Computed values

Calculations on a S-vacancy complex in diamond-cubic germanium (in its lowest form at each charge) with DD-r2SCAN yield a relaxation volume of the defect with charge +1, electron chemical potential at the VBM of -14.1 Å^3, a V$_{rel}$ (q = +1, E$_{F}$ = CBM) of -6.4 Å^3, a biaxial strain coefficient of the defect formation energy ((001) plane, tensile positive), lowest value over all orientations, charge state +1, Fermi energy at the valence-band edge of 56 meV/%, a max. slope of formation energy vs. (001) biaxial tensile strain across orientational variants of the defect, q = +1, E$_{F}$ = VBM of 141 meV/%, a dE_f/dε for uniaxial stress ∥ [110] (ε > 0 in tension, q = +1, E$_{F}$ = E$_{VBM}$, min. over orientations) of -21 meV/% and a max. dE_f/dε over orientations (uniaxial stress ∥ [110], tensile ε > 0, q = +1, E$_{F}$ = E$_{VBM}$) of 160 meV/%. With DFT (r2SCAN), we obtain for diffusion of interstitial He in Ru$_{2}$Al$_{3}$ in I4/mmm (at the highest saddle for diffusion in three dimensions, He next to 2 Ru and 2 Al) (remark: rough, from a coarse k-mesh) an Ω$_{rel}$ of 9.0 Å^3. Calculations on C bound to the Ru vacancy in RuTi in Pm$\bar{3}$m (C next to 1 Ru and 4 Ti) with DFT (r2SCAN) (remark: rough, from a coarse k-mesh) yield an Ω$_{rel}$ of 1.2 Å^3. Calculations on a complex of Cl on the O site and Fe on the Ga site in beta-gallium(III) oxide in C2/m (in its lowest form at each charge) with hybrid DFT (HSE06) (remark: not checked against measurements) yield a relaxation volume of the defect with charge 0 of 13.7 Å^3. With DD-r2SCAN, we obtain for Li on Al's site next to Si on Al's site in wurtzite AlN in P63mc (in its lowest form at each charge) (remark: the spin is unsure; not checked against measurements) a relaxation volume of the defect with charge +1, electron chemical potential at the VBM of 1.0 Å^3, a V$_{rel}$ (q = +1, E$_{F}$ = CBM) of 8.0 Å^3, a formation energy shift per percent of tensile biaxial (001) strain, q = +1, at E$_{F}$ = E$_{V}$ of 51 meV/%, a dE_f/dε for uniaxial stress ∥ [100] (ε > 0 in tension, q = +1, E$_{F}$ = E$_{VBM}$, min. over orientations) of 7 meV/% and a max. dE_f/dε over orientations (uniaxial stress ∥ [100], tensile ε > 0, q = +1, E$_{F}$ = E$_{VBM}$) of 41 meV/%. With RPBE, we obtain for Co on Zr's site in rock-salt ZrN in Fm-3m (remark: not checked against measurements) an Ω$_{rel}$ of -3.3 Å^3, an on-site magnetic moment of the solute of 2.0 μ_B, a change in total magnetic moment due to the defect of 2.3 μ_B, a strain derivative of the formation energy under tensile biaxial strain in the (001) plane of 76 meV/% and a dE_f/dε (uniaxial stress ∥ [100], tensile ε > 0) of 31 meV/%. With hybrid DFT (HSE06), we obtain for interstitial Ge in Cu2O in Pn-3m (in the lowest form on its migration path) (remark: a rival form or path lies close; not checked against measurements) a relaxation volume of the defect with charge +2, electron chemical potential at the VBM of 19.5 Å^3 and a V$_{rel}$ (q = +2, E$_{F}$ = CBM) of 27.1 Å^3. Calculations on a complex of interstitial N and a Ta vacancy in tantalum trialuminide in I4/mmm (D022 structure) with DFT (r2SCAN) yield a point-defect relaxation volume from a 256-site supercell calculation of -0.1 Å^3, a nearest defect atom–Al distance of 1.94 Å, a N–vacancy-centre distance of 1.75 Å and a Bader charge on the N point-defect atom of -2.71 e. With DFT (r2SCAN), we obtain for interstitial Cl in molybdenum phosphide in P$\bar{6}$m2 (most stable site, Cl next to 3 Mo and 6 P) (remark: rough, from a coarse k-mesh) an Ω$_{rel}$ of 21.2 Å^3. Calculations on a complex of Li on the Mg site and N on the O site in magnesium oxide in Fm$\bar{3}$m (in its lowest form at each charge) with DFT (r2SCAN) (remark: not checked against measurements) yield a relaxation volume of the defect with charge 0 of 2.4 Å^3. With DD-r2SCAN, we obtain for a complex of F on the O site and an O vacancy in zirconium silicate in I4$_{1}$/amd (in its lowest form at each charge) (remark: not checked against measurements) a relaxation volume of the defect with charge -1, electron chemical potential at the VBM of 0.0 Å^3, a V$_{rel}$ (q = -1, E$_{F}$ = CBM) of -4.3 Å^3, a formation energy shift per percent of tensile biaxial (001) strain, q = -1, at E$_{F}$ = E$_{V}$ of -4 meV/%, a dE_f/dε for uniaxial stress ∥ [100] (ε > 0 in tension, q = -1, E$_{F}$ = E$_{VBM}$, min. over orientations) of -22 meV/% and a max. dE_f/dε over orientations (uniaxial stress ∥ [100], tensile ε > 0, q = -1, E$_{F}$ = E$_{VBM}$) of 18 meV/%. Calculations on a complex of F on the O site and F on the O site in bromellite (beryllium oxide) (in its lowest form at each charge) with DFT (r2SCAN) (remark: not checked against measurements) yield a relaxation volume of the defect with charge -2, electron chemical potential at the VBM of 17.9 Å^3, a V$_{rel}$ (q = -2, E$_{F}$ = CBM) of 2.1 Å^3, a formation energy shift per percent of tensile biaxial (001) strain, q = -2, at E$_{F}$ = E$_{V}$ of -433 meV/%, a dE_f/dε for uniaxial stress ∥ [100] (ε > 0 in tension, q = -2, E$_{F}$ = E$_{VBM}$, min. over orientations) of -235 meV/% and a max. dE_f/dε over orientations (uniaxial stress ∥ [100], tensile ε > 0, q = -2, E$_{F}$ = E$_{VBM}$) of -40 meV/%.